Relaxed structures from a DFT study of C on Si's site at the Si core of the basal 90° Shockley partial in SiC (P63mc)

They can include metastable forms and reference structures, such as a clean host or a free molecule. Learned potentials proposed many of the starting structures, and made any amorphous part.

The defect in the dipole's cell (C449Si447, charge -2), relaxed in r2SCAN:
896
Lattice="19.5527 -20.1928 -1.5565 17.7566 20.1928 1.5522 0 0 12.3107" pbc="T T T"
C 8.89 -5.506 -0.064
C 17.572 -17.967 -0.013
Si 19.365 -17.341 -0.006
C 19.454 -15.448 -0.01
Si 15.939 -14.8 -0.009
Si 21.243 -14.825 -0.012
C 15.973 -12.907 -0.011
C 21.29 -12.918 -0.012
Si 14.209 -12.282 -0.011
Si 19.518 -12.288 -0.011
Si 24.857 -12.308 -0.019
C 14.206 -10.405 -0.013
C 19.524 -10.392 -0.011
C 24.867 -10.393 -0.014
Si 12.431 -9.795 -0.014
Si 17.746 -9.766 -0.011
Si 23.085 -9.751 -0.013
Si 28.432 -9.759 -0.015
C 12.413 -7.919 -0.019
C 17.722 -7.871 -0.011
C 23.077 -7.838 -0.01
C 28.441 -7.83 -0.008
Si 8.884 -7.355 -0.036
Si 14.173 -7.284 -0.013
Si 19.492 -7.237 -0.01
Si 24.858 -7.192 -0.009
Si 30.232 -7.204 -0.015
C 14.132 -5.406 -0.01
C 19.44 -5.347 -0.009
C 24.833 -5.279 -0.002
C 30.259 -5.288 -0.018
Si 10.646 -4.887 -0.02
Si 5.407 -4.812 -0.022
Si 15.878 -4.747 -0.008
Si 21.205 -4.699 -0.01
Si 32.078 -4.689 -0.01
Si 26.62 -4.615 0.036
C 10.654 -3.056 -0.01
C 5.488 -2.926 -0.019
C 15.778 -2.856 -0.002
C 21.091 -2.806 -0.013
C 32.159 -2.785 -0.014
Si 13.992 -2.253 0.001
Si 3.786 -2.235 0.011
Si 19.272 -2.195 -0.007
Si 24.669 -2.06 0.045
Si 30.37 -2.108 -0.024
C 13.786 -0.365 0.025
C 19.062 -0.31 -0.005
C 36.005 -0.307 -0.003
C 26.57 -2.686 0.107
C 4.048 -0.345 0.071
C 24.326 -0.142 0.104
Si 5.927 0.248 0.124
Si 11.99 0.231 0.07
Si 26.992 0.528 0.476
Si 9.402 0.208 1.201
C 25.093 0.575 1.341
C 8.071 -3.028 1.362
C 8.963 2.097 1.413
C 20.226 -17.98 1.534
Si 22.032 -17.363 1.535
C 22.119 -15.464 1.53
C 16.804 -15.433 1.528
Si 18.584 -14.813 1.527
Si 23.92 -14.848 1.523
C 13.327 -12.886 1.529
C 18.629 -12.912 1.528
C 23.96 -12.935 1.522
Si 16.862 -12.284 1.527
Si 22.184 -12.293 1.526
C 11.55 -10.416 1.525
C 16.862 -10.398 1.527
C 22.193 -10.389 1.527
C 27.54 -10.406 1.523
Si 9.775 -9.812 1.523
Si 15.087 -9.779 1.527
Si 20.411 -9.759 1.528
Si 25.76 -9.751 1.525
C 9.765 -7.946 1.51
C 15.064 -7.895 1.525
C 20.393 -7.857 1.528
C 25.761 -7.828 1.529
Si 11.531 -7.327 1.525
Si 16.827 -7.256 1.528
Si 22.169 -7.22 1.528
Si 27.549 -7.186 1.536
C 6.257 -5.458 1.515
C 11.511 -5.465 1.528
C 16.775 -5.37 1.53
C 22.123 -5.323 1.529
C 27.558 -5.269 1.549
Si 8.03 -4.877 1.456
Si 13.245 -4.787 1.528
Si 18.53 -4.724 1.53
Si 23.898 -4.664 1.531
Si 29.382 -4.655 1.535
C 2.885 -2.872 1.542
C 13.171 -2.896 1.54
C 18.417 -2.831 1.532
C 23.781 -2.771 1.529
C 29.451 -2.756 1.537
Si 6.37 -2.356 1.526
Si 11.398 -2.31 1.525
Si 16.615 -2.215 1.539
Si 21.945 -2.169 1.529
Si 33.113 -2.174 1.529
C 21.692 -0.29 1.525
C 33.353 -0.286 1.504
Si 19.898 0.33 1.538
Si 35.153 0.337 1.525
Si 29.881 0.396 1.521
C 14.379 2.178 1.548
C 19.722 2.223 1.538
C 24.923 2.193 1.513
Si 5.174 2.798 1.542
Si 10.746 2.759 1.516
Si 16.151 2.821 1.543
Si 21.464 2.87 1.536
Si 31.846 2.886 1.543
C 5.248 4.7 1.536
C 10.687 4.662 1.529
C 16.067 4.713 1.54
C 21.394 4.752 1.542
C 31.916 4.774 1.545
Si 7.054 5.309 1.51
Si 12.467 5.316 1.537
Si 17.837 5.355 1.54
Si 23.149 5.391 1.547
C 7.083 7.233 1.527
C 12.446 7.227 1.54
C 17.799 7.25 1.541
C 23.121 7.273 1.546
C 28.423 7.308 1.544
Si 10.655 7.855 1.538
Si 16.013 7.869 1.542
Si 21.344 7.883 1.543
Si 26.652 7.907 1.549
C 10.658 9.773 1.542
C 16.007 9.764 1.543
C 21.33 9.761 1.541
C 26.645 9.77 1.539
Si 14.228 10.402 1.544
Si 19.559 10.394 1.543
Si 24.869 10.379 1.539
C 24.867 12.247 1.534
C 14.25 12.308 1.547
C 19.572 12.285 1.544
Si 16.039 12.93 1.546
Si 21.347 12.898 1.542
C 16.094 14.822 1.55
C 21.389 14.778 1.543
Si 17.889 15.449 1.55
Si 27.659 -2.098 1.618
C 11.155 -0.421 1.591
C 1.337 -0.318 1.552
C 16.396 -0.33 1.556
Si 3.145 0.307 1.57
Si 14.572 0.285 1.581
C 3.349 2.195 1.551
C 30.065 2.283 1.562
Si 26.643 2.963 1.618
C 26.65 4.822 1.577
Si 28.419 5.438 1.55
C 18.001 17.343 1.556
Si 16.252 17.995 1.554
C 6.742 -0.522 1.76
C 28.077 -0.236 1.752
C 8.275 -0.526 2.472
C 24.523 -0.143 2.808
Si 8.808 -2.355 2.905
Si 8.884 -7.342 3.045
C 8.879 -5.482 3.019
Si 10.619 -4.832 3.049
Si 24.719 -2.068 2.995
C 30.793 -0.252 3.006
Si 22.599 0.37 3.004
Si 32.545 0.36 3.048
Si 7.936 2.723 2.972
C 7.954 4.645 3.026
C 17.567 -17.966 3.067
Si 19.359 -17.343 3.067
C 19.452 -15.447 3.068
Si 15.95 -14.788 3.068
Si 21.242 -14.822 3.068
C 15.981 -12.899 3.068
C 21.289 -12.917 3.065
Si 14.213 -12.282 3.069
Si 19.517 -12.288 3.067
Si 24.858 -12.309 3.058
C 14.208 -10.406 3.067
C 19.523 -10.392 3.067
C 24.868 -10.394 3.064
Si 12.434 -9.799 3.064
Si 17.745 -9.766 3.067
Si 23.086 -9.752 3.066
Si 28.432 -9.759 3.065
C 12.419 -7.929 3.059
C 17.721 -7.872 3.067
C 23.077 -7.839 3.067
C 28.441 -7.831 3.074
Si 14.175 -7.285 3.063
Si 19.491 -7.239 3.067
Si 24.858 -7.194 3.068
Si 30.233 -7.205 3.076
C 14.135 -5.407 3.063
C 19.439 -5.348 3.069
C 24.835 -5.284 3.065
C 30.261 -5.29 3.085
Si 5.408 -4.818 3.064
Si 15.877 -4.746 3.069
Si 21.203 -4.701 3.067
Si 32.085 -4.698 3.076
Si 26.624 -4.62 3.077
C 5.494 -2.942 3.072
C 10.576 -2.937 3.055
C 15.775 -2.853 3.076
C 21.086 -2.81 3.066
C 32.178 -2.804 3.08
C 26.583 -2.694 3.08
Si 3.781 -2.246 3.081
Si 13.984 -2.247 3.084
Si 19.27 -2.196 3.071
Si 30.408 -2.114 3.073
C 3.968 -0.351 3.111
C 13.702 -0.366 3.139
C 19.05 -0.313 3.068
C 35.992 -0.304 3.077
Si 5.758 0.245 3.145
Si 0.497 0.325 3.096
Si 17.25 0.312 3.083
C 6.063 2.134 3.068
C 11.659 2.12 3.085
C 17.068 2.206 3.08
C 22.35 2.248 3.069
C 32.7 2.252 3.076
Si 13.449 2.782 3.088
Si 18.823 2.844 3.075
Si 24.085 2.87 3.067
Si 34.48 2.87 3.078
Si 29.27 2.992 3.099
C 13.376 4.681 3.079
C 18.74 4.731 3.078
C 24.042 4.76 3.077
C 29.297 4.845 3.086
Si 9.756 5.278 3.064
Si 15.156 5.335 3.081
Si 20.5 5.373 3.079
Si 25.782 5.43 3.108
Si 31.071 5.43 3.084
C 9.762 7.209 3.075
C 15.123 7.238 3.081
C 20.463 7.261 3.08
C 25.77 7.3 3.092
Si 7.98 7.864 3.07
Si 13.333 7.86 3.081
Si 18.683 7.877 3.08
Si 23.997 7.897 3.083
Si 29.312 7.911 3.083
C 13.332 9.767 3.083
C 18.673 9.764 3.081
C 23.985 9.764 3.078
Si 11.552 10.42 3.082
Si 16.898 10.399 3.082
Si 22.213 10.387 3.08
C 11.568 12.343 3.086
C 16.918 12.296 3.084
C 22.218 12.267 3.079
Si 18.699 12.917 3.084
Si 23.991 12.867 3.073
Si 13.365 12.951 3.084
C 13.41 14.85 3.086
C 18.752 14.805 3.087
Si 20.537 15.428 3.084
Si 15.219 15.466 3.088
C 15.324 17.362 3.09
Si 18.907 17.982 3.095
Si 11.821 0.22 3.186
C 27.522 2.372 3.161
Si 27.869 0.561 3.461
Si 8.334 0.217 4.296
C 8.056 -3.007 4.495
Si 25.146 0.401 4.53
Si 29.96 0.536 4.476
C 8.792 2.083 4.502
C 20.223 -17.977 4.608
Si 22.033 -17.356 4.612
C 22.119 -15.461 4.604
C 16.804 -15.436 4.608
Si 23.917 -14.851 4.597
Si 18.586 -14.81 4.609
C 13.326 -12.892 4.609
C 18.629 -12.911 4.606
C 23.96 -12.935 4.598
Si 16.862 -12.283 4.608
Si 22.183 -12.293 4.603
C 11.551 -10.413 4.604
C 16.862 -10.396 4.607
C 22.193 -10.39 4.605
C 27.539 -10.406 4.6
Si 9.775 -9.812 4.598
Si 15.087 -9.776 4.605
Si 20.412 -9.757 4.605
Si 25.76 -9.749 4.603
C 9.766 -7.948 4.583
C 15.064 -7.891 4.604
C 20.396 -7.853 4.606
C 25.76 -7.824 4.607
Si 11.53 -7.325 4.589
Si 16.826 -7.256 4.605
Si 22.174 -7.213 4.606
Si 27.544 -7.177 4.613
C 6.257 -5.464 4.597
C 11.509 -5.46 4.582
C 16.775 -5.37 4.608
C 22.134 -5.311 4.604
C 27.535 -5.244 4.627
Si 8.021 -4.868 4.555
Si 13.251 -4.798 4.603
Si 18.531 -4.723 4.608
Si 23.913 -4.645 4.592
Si 29.339 -4.607 4.612
C 2.887 -2.868 4.621
C 13.185 -2.918 4.612
C 18.418 -2.831 4.61
C 23.831 -2.724 4.568
C 29.338 -2.636 4.609
Si 11.418 -2.364 4.625
Si 6.374 -2.296 4.608
Si 16.617 -2.215 4.615
Si 21.966 -2.159 4.589
Si 33.121 -2.174 4.611
C 1.353 -0.318 4.642
C 16.409 -0.33 4.622
C 21.725 -0.283 4.551
C 33.344 -0.284 4.606
Si 14.598 0.287 4.639
Si 19.91 0.33 4.587
Si 35.148 0.339 4.619
C 3.361 2.19 4.635
C 14.395 2.181 4.622
C 19.72 2.221 4.61
C 24.96 2.288 4.623
C 30.137 2.386 4.625
Si 10.677 2.685 4.596
Si 5.194 2.785 4.631
Si 16.159 2.824 4.619
Si 21.464 2.863 4.607
Si 31.889 2.933 4.621
C 10.654 4.621 4.61
C 5.255 4.691 4.616
C 16.072 4.715 4.618
C 21.395 4.748 4.614
C 31.939 4.806 4.621
Si 7.061 5.295 4.587
Si 12.45 5.296 4.616
Si 17.84 5.356 4.617
Si 23.148 5.394 4.612
Si 28.428 5.443 4.635
C 7.085 7.225 4.605
C 12.438 7.216 4.617
C 17.8 7.251 4.619
C 23.12 7.275 4.616
C 28.428 7.312 4.625
Si 10.653 7.855 4.615
Si 16.014 7.87 4.619
Si 21.343 7.884 4.618
Si 26.654 7.908 4.627
C 10.658 9.773 4.619
C 16.007 9.765 4.62
C 21.33 9.762 4.619
C 26.645 9.769 4.615
Si 14.228 10.404 4.621
Si 19.558 10.394 4.62
Si 24.87 10.38 4.616
C 14.25 12.311 4.623
C 19.572 12.283 4.622
C 24.868 12.251 4.611
Si 16.039 12.931 4.624
Si 21.346 12.897 4.619
C 16.094 14.823 4.626
C 21.388 14.776 4.621
Si 17.889 15.452 4.627
C 17.999 17.348 4.633
Si 16.248 17.997 4.631
Si 27.387 -2.067 4.676
C 6.589 -0.402 4.688
Si 3.171 0.302 4.666
Si 26.669 2.973 4.681
C 26.664 4.832 4.652
C 11.026 -0.535 4.835
C 26.898 -0.238 4.811
C 9.483 -0.554 5.511
Si 8.974 -2.385 5.969
C 17.572 -17.966 6.144
C 19.454 -15.447 6.146
Si 15.942 -14.798 6.147
Si 21.243 -14.825 6.144
C 15.975 -12.905 6.145
C 21.29 -12.918 6.144
Si 14.211 -12.279 6.145
Si 19.518 -12.287 6.144
Si 24.857 -12.307 6.136
C 14.207 -10.403 6.144
C 19.524 -10.392 6.144
C 24.867 -10.392 6.141
Si 12.432 -9.793 6.142
Si 17.746 -9.765 6.145
Si 28.431 -9.758 6.141
Si 23.085 -9.75 6.143
C 12.413 -7.918 6.136
C 17.723 -7.87 6.144
C 23.077 -7.836 6.145
C 28.44 -7.829 6.148
Si 8.884 -7.356 6.12
Si 14.173 -7.284 6.143
Si 19.493 -7.236 6.145
Si 24.857 -7.187 6.143
Si 30.232 -7.205 6.14
C 8.89 -5.506 6.092
C 14.133 -5.406 6.146
C 19.442 -5.345 6.146
C 24.83 -5.27 6.146
C 30.259 -5.29 6.137
Si 10.646 -4.888 6.136
Si 5.407 -4.812 6.134
Si 15.879 -4.747 6.148
Si 21.209 -4.696 6.142
Si 32.078 -4.689 6.146
C 10.654 -3.057 6.146
C 5.488 -2.926 6.136
C 21.1 -2.801 6.136
C 32.159 -2.785 6.142
Si 19.278 -2.194 6.144
Si 30.37 -2.108 6.131
C 19.072 -0.309 6.144
C 24.244 -0.248 6.06
C 30.627 -0.218 6.088
Si 22.501 0.356 6.111
Si 32.488 0.372 6.131
C 11.685 2.123 6.141
C 22.344 2.249 6.143
Si 7.944 2.722 6.091
Si 24.066 2.931 6.143
C 7.956 4.647 6.126
Si 9.757 5.284 6.144
Si 7.98 7.865 6.147
Si 19.365 -17.341 6.15
Si 26.621 -4.612 6.187
C 15.78 -2.856 6.155
C 26.57 -2.682 6.249
Si 13.993 -2.253 6.158
Si 3.786 -2.235 6.166
Si 24.654 -2.1 6.153
C 13.788 -0.365 6.182
C 4.048 -0.345 6.227
C 36.002 -0.306 6.15
Si 11.991 0.231 6.226
Si 0.489 0.326 6.167
Si 17.251 0.312 6.161
C 6.095 2.142 6.184
C 17.068 2.204 6.159
C 32.692 2.254 6.159
C 27.512 2.35 6.234
Si 13.462 2.795 6.152
Si 18.825 2.84 6.154
Si 29.268 2.944 6.181
Si 34.475 2.864 6.159
C 13.382 4.689 6.155
C 18.742 4.729 6.155
C 24.03 4.8 6.153
C 29.293 4.817 6.171
Si 15.159 5.337 6.155
Si 20.503 5.37 6.155
Si 25.785 5.438 6.182
Si 31.065 5.419 6.162
C 9.762 7.212 6.152
C 15.125 7.24 6.157
C 20.466 7.26 6.158
C 25.772 7.306 6.169
Si 13.334 7.859 6.155
Si 18.685 7.876 6.158
Si 23.996 7.895 6.159
Si 29.315 7.915 6.161
C 13.333 9.765 6.158
C 18.673 9.763 6.159
C 23.984 9.764 6.155
Si 11.554 10.415 6.159
Si 16.898 10.398 6.16
Si 22.212 10.387 6.157
C 11.573 12.332 6.164
C 16.918 12.296 6.162
C 22.218 12.267 6.157
Si 13.367 12.949 6.165
Si 18.699 12.918 6.161
Si 23.992 12.864 6.152
C 13.415 14.846 6.169
C 18.752 14.807 6.164
Si 20.537 15.43 6.163
Si 15.222 15.466 6.167
C 15.329 17.363 6.17
Si 18.909 17.982 6.176
Si 5.927 0.248 6.279
Si 27.165 0.532 6.537
Si 9.402 0.208 7.356
C 8.071 -3.028 7.517
Si 25.076 0.539 7.544
Si 8.03 -4.877 7.612
C 8.963 2.097 7.568
C 20.226 -17.98 7.689
Si 22.032 -17.363 7.691
C 22.119 -15.464 7.685
C 16.805 -15.432 7.685
Si 18.584 -14.812 7.683
Si 23.92 -14.848 7.678
C 13.328 -12.886 7.685
C 18.629 -12.911 7.684
C 23.96 -12.934 7.677
Si 16.862 -12.284 7.683
Si 22.184 -12.293 7.681
C 11.55 -10.414 7.682
C 16.862 -10.398 7.683
C 22.193 -10.388 7.682
C 27.539 -10.404 7.679
Si 9.774 -9.811 7.679
Si 15.087 -9.779 7.683
Si 20.412 -9.758 7.683
Si 25.759 -9.748 7.681
C 9.765 -7.946 7.666
C 15.065 -7.894 7.681
C 20.394 -7.856 7.684
C 25.759 -7.821 7.685
Si 11.531 -7.327 7.681
Si 16.828 -7.255 7.684
Si 22.169 -7.217 7.683
Si 27.547 -7.183 7.691
C 6.257 -5.458 7.67
C 11.511 -5.465 7.684
C 16.777 -5.369 7.686
C 22.124 -5.32 7.684
C 27.555 -5.264 7.705
Si 13.245 -4.787 7.684
Si 18.533 -4.722 7.685
Si 23.898 -4.661 7.686
Si 29.382 -4.655 7.69
C 2.885 -2.872 7.697
C 13.171 -2.897 7.696
C 18.424 -2.828 7.687
C 23.786 -2.766 7.685
C 29.45 -2.759 7.693
Si 6.37 -2.356 7.681
Si 11.398 -2.31 7.681
Si 16.62 -2.215 7.695
Si 21.95 -2.165 7.683
Si 33.113 -2.173 7.686
C 11.155 -0.422 7.747
C 1.337 -0.317 7.706
C 16.404 -0.329 7.712
C 21.705 -0.285 7.676
C 33.353 -0.284 7.66
Si 3.145 0.307 7.725
Si 14.576 0.285 7.737
Si 19.905 0.331 7.69
Si 35.153 0.337 7.68
Si 29.915 0.396 7.693
C 3.348 2.195 7.707
C 14.381 2.178 7.704
C 19.723 2.223 7.692
C 30.076 2.287 7.719
C 24.905 2.389 7.698
Si 5.174 2.798 7.697
Si 10.747 2.759 7.671
Si 16.153 2.821 7.698
Si 21.467 2.865 7.688
Si 31.853 2.89 7.701
C 5.248 4.7 7.692
C 10.687 4.662 7.685
C 16.069 4.712 7.696
C 21.397 4.75 7.696
C 26.665 4.843 7.731
C 31.921 4.778 7.701
Si 7.054 5.31 7.665
Si 12.467 5.316 7.693
Si 17.839 5.354 7.695
Si 23.148 5.402 7.7
Si 28.427 5.452 7.706
C 7.083 7.233 7.682
C 12.446 7.227 7.696
C 17.8 7.25 7.697
C 23.12 7.281 7.7
C 28.428 7.318 7.7
Si 10.655 7.855 7.693
Si 16.014 7.869 7.697
Si 21.344 7.885 7.697
Si 26.654 7.911 7.705
C 10.657 9.774 7.698
C 16.007 9.764 7.699
C 21.33 9.763 7.696
C 26.645 9.773 7.694
Si 14.228 10.402 7.699
Si 19.558 10.395 7.698
Si 24.868 10.378 7.694
C 24.866 12.246 7.689
C 14.25 12.307 7.702
C 19.572 12.285 7.699
Si 16.039 12.93 7.702
Si 21.347 12.898 7.697
C 16.094 14.822 7.705
C 21.389 14.779 7.698
Si 17.889 15.45 7.705
C 18 17.344 7.711
Si 16.251 17.996 7.709
Si 27.659 -2.089 7.771
Si 26.66 2.986 7.763
C 6.742 -0.522 7.915
C 28.142 -0.238 7.92
C 8.275 -0.526 8.627
Si 8.808 -2.355 9.06
Si 7.936 2.723 9.127
C 17.568 -17.966 9.223
Si 19.36 -17.343 9.223
C 19.452 -15.447 9.224
Si 15.948 -14.789 9.224
Si 21.242 -14.822 9.223
C 15.98 -12.9 9.224
C 21.289 -12.917 9.22
Si 14.211 -12.284 9.226
Si 19.517 -12.287 9.222
Si 24.858 -12.308 9.214
C 14.208 -10.408 9.223
C 19.523 -10.392 9.222
C 24.868 -10.393 9.219
Si 12.434 -9.8 9.221
Si 17.745 -9.766 9.222
Si 23.086 -9.75 9.221
Si 28.431 -9.757 9.22
C 12.419 -7.93 9.215
C 17.722 -7.872 9.223
C 23.077 -7.837 9.223
C 28.44 -7.829 9.23
Si 8.883 -7.342 9.2
Si 14.175 -7.285 9.218
Si 19.492 -7.237 9.223
Si 24.857 -7.187 9.226
Si 30.232 -7.204 9.231
C 8.879 -5.482 9.175
C 14.136 -5.407 9.219
C 19.441 -5.346 9.225
C 24.83 -5.272 9.228
C 30.26 -5.289 9.242
Si 5.408 -4.818 9.22
Si 10.619 -4.832 9.204
Si 15.878 -4.745 9.224
Si 21.207 -4.698 9.225
Si 32.084 -4.697 9.231
Si 26.622 -4.612 9.235
C 5.494 -2.942 9.228
C 10.576 -2.938 9.211
C 15.777 -2.852 9.231
C 21.095 -2.805 9.226
C 32.177 -2.804 9.236
C 26.573 -2.68 9.244
Si 3.781 -2.246 9.236
Si 13.985 -2.247 9.239
Si 19.276 -2.195 9.229
Si 24.69 -2.105 9.201
Si 30.407 -2.111 9.231
C 19.066 -0.31 9.23
C 35.992 -0.303 9.233
C 24.407 -0.228 9.16
C 30.81 -0.25 9.179
Si 17.258 0.313 9.241
Si 22.561 0.366 9.201
Si 32.554 0.361 9.211
C 6.063 2.134 9.223
C 11.659 2.12 9.24
C 17.07 2.206 9.235
C 22.349 2.25 9.23
C 32.701 2.253 9.236
Si 13.449 2.782 9.243
Si 18.826 2.843 9.231
Si 24.065 2.933 9.245
Si 34.481 2.871 9.236
C 7.954 4.645 9.182
C 13.376 4.681 9.234
C 18.743 4.731 9.234
C 29.298 4.845 9.241
Si 9.756 5.279 9.22
Si 15.156 5.335 9.236
Si 20.503 5.373 9.234
Si 31.071 5.431 9.24
C 9.761 7.21 9.23
C 15.124 7.238 9.236
C 20.465 7.261 9.236
C 25.772 7.306 9.247
Si 7.979 7.865 9.225
Si 13.334 7.86 9.236
Si 18.685 7.877 9.235
Si 23.996 7.897 9.241
Si 29.313 7.913 9.239
C 13.332 9.767 9.238
C 18.673 9.764 9.236
C 23.984 9.765 9.235
Si 11.552 10.42 9.237
Si 16.898 10.399 9.237
Si 22.212 10.388 9.235
C 11.568 12.343 9.241
C 16.918 12.296 9.24
C 22.217 12.267 9.235
Si 18.699 12.918 9.239
Si 23.991 12.866 9.228
Si 13.365 12.951 9.24
C 13.41 14.85 9.242
C 18.752 14.806 9.242
Si 20.537 15.428 9.24
Si 15.219 15.466 9.244
C 15.324 17.363 9.245
C 3.968 -0.351 9.266
C 13.704 -0.366 9.293
Si 5.758 0.245 9.3
Si 11.822 0.22 9.341
Si 0.497 0.325 9.251
C 27.517 2.372 9.316
Si 29.27 2.991 9.254
C 24.029 4.802 9.251
Si 25.784 5.438 9.264
Si 18.906 17.982 9.25
Si 27.857 0.561 9.641
Si 8.334 0.217 10.451
Si 29.955 0.53 10.639
C 9.766 -7.949 10.739
Si 11.53 -7.325 10.745
C 11.509 -5.46 10.737
Si 8.021 -4.868 10.711
C 8.056 -3.007 10.65
C 8.792 2.083 10.658
Si 7.061 5.295 10.742
C 20.224 -17.977 10.763
Si 22.033 -17.356 10.768
C 22.119 -15.461 10.759
C 16.802 -15.437 10.763
Si 23.917 -14.851 10.752
Si 18.585 -14.811 10.764
C 13.321 -12.899 10.764
C 18.628 -12.911 10.762
C 23.96 -12.935 10.753
Si 16.861 -12.284 10.763
Si 22.184 -12.293 10.758
C 11.55 -10.417 10.76
C 16.862 -10.397 10.762
C 22.193 -10.389 10.76
C 27.539 -10.406 10.755
Si 9.775 -9.813 10.754
Si 15.087 -9.777 10.76
Si 20.413 -9.757 10.761
Si 25.76 -9.748 10.758
C 15.064 -7.892 10.759
C 20.396 -7.853 10.762
C 25.76 -7.824 10.762
Si 16.826 -7.256 10.761
Si 22.174 -7.212 10.762
Si 27.543 -7.175 10.769
C 6.257 -5.464 10.752
C 16.775 -5.37 10.763
C 22.134 -5.31 10.764
C 27.534 -5.241 10.784
Si 13.251 -4.798 10.758
Si 18.531 -4.723 10.764
Si 23.912 -4.643 10.773
Si 29.337 -4.603 10.768
C 2.888 -2.867 10.777
C 13.185 -2.918 10.767
C 18.418 -2.831 10.765
C 23.828 -2.72 10.776
C 29.333 -2.631 10.766
Si 11.418 -2.363 10.78
Si 6.374 -2.296 10.763
Si 16.618 -2.215 10.77
Si 21.964 -2.161 10.764
Si 33.123 -2.173 10.767
Si 27.372 -2.056 10.846
C 6.589 -0.402 10.843
C 1.354 -0.319 10.798
C 16.411 -0.33 10.776
C 21.736 -0.283 10.753
C 33.35 -0.284 10.767
Si 3.171 0.302 10.821
Si 14.598 0.288 10.793
Si 19.913 0.331 10.765
Si 35.152 0.339 10.777
Si 25.106 0.408 10.769
C 3.361 2.19 10.79
C 14.395 2.181 10.777
C 19.72 2.222 10.77
C 24.944 2.294 10.77
C 30.126 2.382 10.785
Si 10.677 2.686 10.751
Si 5.195 2.785 10.786
Si 16.159 2.824 10.774
Si 21.461 2.866 10.77
Si 31.881 2.931 10.779
Si 26.656 2.966 10.84
C 10.654 4.621 10.765
C 5.255 4.691 10.771
C 16.072 4.715 10.773
C 21.393 4.75 10.774
C 26.66 4.828 10.808
C 31.935 4.804 10.777
Si 12.45 5.296 10.771
Si 17.84 5.356 10.772
Si 23.145 5.402 10.786
Si 28.424 5.439 10.789
C 7.085 7.225 10.76
C 12.438 7.216 10.772
C 17.801 7.251 10.774
C 23.118 7.28 10.782
C 28.427 7.309 10.78
Si 10.653 7.855 10.77
Si 16.014 7.87 10.774
Si 21.342 7.885 10.776
Si 26.654 7.907 10.784
C 10.657 9.774 10.774
C 16.007 9.765 10.776
C 21.329 9.763 10.774
C 26.644 9.769 10.772
Si 14.228 10.404 10.776
Si 19.558 10.394 10.776
Si 24.87 10.38 10.772
C 14.25 12.311 10.779
C 19.571 12.284 10.777
C 24.868 12.251 10.767
Si 16.039 12.931 10.779
Si 21.346 12.897 10.775
C 16.094 14.823 10.781
C 21.388 14.776 10.776
Si 17.889 15.452 10.782
C 17.999 17.348 10.788
Si 16.248 17.997 10.786
C 11.026 -0.535 10.99
C 26.853 -0.227 11.01
C 9.482 -0.554 11.666
Si 8.974 -2.385 12.124
C 30.624 -0.219 12.245
Si 7.944 2.722 12.246
Si 0.491 0.326 12.323
Si 17.246 0.311 12.319
Si 22.525 0.372 12.317
Si 32.486 0.37 12.288
C 6.095 2.142 12.339
C 11.684 2.123 12.296
C 17.066 2.204 12.315
C 22.337 2.255 12.307
C 32.688 2.252 12.314
Si 13.461 2.795 12.307
Si 18.823 2.841 12.311
Si 24.07 2.896 12.31
Si 29.239 2.92 12.34
Si 34.473 2.863 12.314
C 7.956 4.647 12.281
C 13.382 4.689 12.31
C 18.74 4.729 12.312
C 24.034 4.775 12.323
C 29.278 4.8 12.326
Si 9.757 5.284 12.299
Si 15.159 5.338 12.31
Si 20.5 5.372 12.313
Si 25.782 5.43 12.34
Si 31.056 5.409 12.318
C 9.762 7.212 12.307
C 15.125 7.24 12.312
C 20.464 7.261 12.314
C 25.77 7.3 12.325
Si 7.98 7.865 12.302
Si 13.334 7.859 12.311
Si 18.684 7.877 12.314
Si 23.996 7.896 12.319
Si 29.311 7.911 12.317
C 13.333 9.765 12.313
C 18.672 9.764 12.315
C 23.985 9.764 12.312
Si 11.554 10.415 12.314
Si 16.898 10.399 12.315
Si 22.213 10.387 12.313
C 11.573 12.332 12.319
C 16.918 12.296 12.317
C 22.218 12.267 12.312
Si 13.367 12.949 12.32
Si 18.699 12.918 12.316
Si 23.992 12.864 12.307
C 13.415 14.846 12.324
C 18.752 14.807 12.319
Si 20.537 15.43 12.318
Si 15.222 15.466 12.322
C 15.33 17.362 12.326
Si 18.909 17.982 12.331
C 27.469 2.314 12.403
